DFT results

fully strained (unrelaxed in-plane) epitaxial Zn layer on Au(110) by DFT (PBEsol) (remark: the same calculation in r2SCAN+rVV10 missed its lab check on wetting; two layers have merged into one denser, buckled layer) → energy per atom to add monolayer 3 from the unstrained bulk metal -0.22 eV, energy to add 2 monolayers together from the unstrained bulk metal, per cell with one atom in each -0.35 eV